First-principles data

rVV10 predicts that LiSO3F (space group C2/m) (-0.75% biaxial strain in the (001) plane) has an E_strained − E_unstrained of 0.253 meV per atom and a mean in-plane stress (negative in compression) of -0.431 GPa.

MACE-MPA-0 (machine-learned potential) gives awaruite (Ni3Fe) (+1.2% equibiaxial strain in (001)) an E_strained − E_unstrained of 2.760 meV per atom and a mean in-plane stress (negative in compression) of 3.199 GPa.

PBEsol gives Mg3TaN3 (space group Cmcm) (+2% biaxial strain in the (100) plane, other dimensions held) an E_strained − E_unstrained of 6.504 meV per atom and a mean in-plane stress (negative in compression) of 3.785 GPa.

PBEsol gives cadmium sulphide (space group R3m) (+1.5% equibiaxial strain in (0001)) an E_strained − E_unstrained of 3.301 meV per atom and a mean in-plane stress (negative in compression) of 1.418 GPa.

r2SCAN gives IrIn6 (space group P4/mmm) (-2% equibiaxial strain in (001)) (remark: doubtful) an E_strained − E_unstrained of 3.799 meV per atom.

PET-OMat-S (machine-learned potential) gives KNa2Au3SbP (space group R3m) (-0.8% equibiaxial strain in (0001)) an E_strained − E_unstrained of 0.477 meV per atom and a mean in-plane stress (negative in compression) of -0.361 GPa.

PBEsol gives Ag2HgGeTe4 (space group I-4) (-0.75% biaxial strain in the (001) plane) an E_strained − E_unstrained of 0.423 meV per atom and a mean in-plane stress (negative in compression) of -0.300 GPa.

WC gives NiAs-type magnesium selenide (+1% equibiaxial strain in (0001)) an E_strained − E_unstrained of 1.771 meV per atom and a mean in-plane stress (negative in compression) of 1.425 GPa.

PET-OMAD-S (machine-learned potential) predicts that In3Ga2P4Sb (space group R3m) (+1.6% equibiaxial strain in (0001)) has an E_strained − E_unstrained of 4.669 meV per atom and a mean in-plane stress (negative in compression) of 1.833 GPa.

HSE06 gives tungsten triselenide (space group Pm-3m) (+0.8% equibiaxial strain in (001)) (remark: doubtful) an E_strained − E_unstrained of 1.938 meV per atom.

r2SCAN predicts that In3AlAs2Sb2 (space group Cmm2) (uniaxial strain ∥ [010]: -0.5%) has an E_strained − E_unstrained of 0.179 meV per atom and an applied uniaxial stress (σ > 0 for tension) of -0.380 GPa.

LDA predicts that Mg3SSe2 (space group Immm) (+2% biaxial strain in (001), no Poisson relaxation) has an E_strained − E_unstrained of 7.900 meV per atom and a mean in-plane stress (negative in compression) of 3.163 GPa.

rigid-ion Morse (force field) predicts that zirconium titanate (space group C2) (+3% biaxial strain in (001), no Poisson relaxation) (remark: doubtful) has an E_strained − E_unstrained of 33.96 meV per atom and a mean in-plane stress (negative in compression) of 12.88 GPa.

optB88-vdW predicts that zinc silicon nitride (space group R3m) (+2.25% [1-100]/[0001] shear strain) has an E_strained − E_unstrained of 1.278 meV per atom and a shear stress of 1.610 GPa.

r2SCAN gives Ga2AlPAs2 (space group I-4m2) (+1.6% biaxial strain in the (001) plane, other dimensions held) an E_strained − E_unstrained of 5.863 meV per atom and a mean in-plane stress (negative in compression) of 2.696 GPa.

PET-OMat-S (machine-learned potential) predicts that FePd (space group I41/amd) (-0.5% biaxial strain in the (001) plane) has an E_strained − E_unstrained of 0.409 meV per atom and a mean in-plane stress (negative in compression) of -0.959 GPa.

r2SCAN gives B3PAsSb (space group P3m1) (-2.25% biaxial strain in (0001), no Poisson relaxation) an E_strained − E_unstrained of 17.27 meV per atom and a mean in-plane stress (negative in compression) of -8.833 GPa.

LDA gives IrAsTe (space group Pmn21) (-1% biaxial strain in the (100) plane) an E_strained − E_unstrained of 3.518 meV per atom and a mean in-plane stress (negative in compression) of -2.881 GPa.

LDA gives Cd5SSe3Te (space group R3m) (uniaxial strain ∥ [11-20]: -1.2%) an E_strained − E_unstrained of 0.455 meV per atom and an applied uniaxial stress (σ > 0 for tension) of -0.454 GPa.

PBEsol gives CaMg2Sb2 (space group P-3m1) (uniaxial strain ∥ [11-20]: +0.5%) an E_strained − E_unstrained of 0.140 meV per atom and an applied uniaxial stress (σ > 0 for tension) of 0.337 GPa.

SevenNet-l3i5+D3(BJ) (machine-learned potential) predicts that CaClI (space group C2/m) (uniaxial strain ∥ [001]: -1.5%) has an E_strained − E_unstrained of 0.657 meV per atom and an applied uniaxial stress (σ > 0 for tension) of -0.418 GPa.

SevenNet-l3i5 (machine-learned potential) gives B19 MoPt (-2.4% biaxial strain in (010), no Poisson relaxation) an E_strained − E_unstrained of 37.42 meV per atom and a mean in-plane stress (negative in compression) of -17.45 GPa.

GFN1-xTB (tight binding) predicts that GaAl3As3Sb (space group Cm) (-0.5% biaxial strain in the (100) plane) has an E_strained − E_unstrained of 0.426 meV per atom and a mean in-plane stress (negative in compression) of -0.615 GPa.

PET-MAD-S 1.6+D3(BJ) (machine-learned potential) gives AtCl3 (space group Cmc21) (+5.4% [100]/[001] shear strain) (remark: doubtful: it relaxed to a cell whose proportions differ from the given one's by over 8%) an E_strained − E_unstrained of 0.935 meV per atom and a shear stress of 0.165 GPa.

vdW-DF3-opt1 predicts that sodium (space group Im-3m) (-2.25% equibiaxial strain in (111)) (remark: doubtful: the k-mesh, or the interpolation on it, may be too coarse) has an E_strained − E_unstrained of 1.516 meV per atom.

PBEsol predicts that InGaS2Se (space group Cm) (+0.75% equibiaxial strain in (001)) has an E_strained − E_unstrained of 0.515 meV per atom and a mean in-plane stress (negative in compression) of 0.448 GPa.

BEEF-vdW gives AgCuSb (space group F-43m) (-4.5% equibiaxial strain in (001)) (remark: doubtful) an E_strained − E_unstrained of 19.06 meV per atom.

r2SCAN gives Ca2SF2 (space group P-3m1) (+1.5% [0001]/[1-100] shear strain) an E_strained − E_unstrained of 0.620 meV per atom and a shear stress of 0.766 GPa.

r2SCAN gives cubic KTO (+1.5% equibiaxial strain in (110)) an E_strained − E_unstrained of 6.961 meV per atom and a mean in-plane stress (negative in compression) of 5.973 GPa.

r2SCAN+D3(BJ)-ATM gives rhombohedral KNbO3 (space group R3m) (+4.5% shear strain between [11-20] and [1-100]) an E_strained − E_unstrained of 6.185 meV per atom and a shear stress of 3.421 GPa.

PET-OMAD-S+D3(BJ) (machine-learned potential) gives Ga3AlPAs3 (space group Amm2) (-0.75% equibiaxial strain in (001)) an E_strained − E_unstrained of 0.799 meV per atom and a mean in-plane stress (negative in compression) of -0.802 GPa.

PET-OMAD-S (machine-learned potential) gives silicon carbide (space group I212121) (-1% equibiaxial strain in (001)) an E_strained − E_unstrained of 2.024 meV per atom and a mean in-plane stress (negative in compression) of -3.014 GPa.